First-principles data

According to PBEsol, ordered Mg₀.₅Hg₀.₅SnP₂ (I4̄, no. 82) (remark: without LO-TO splitting) has a highest phonon wavenumber at q = 0 (without LO–TO splitting) of 362 cm⁻¹.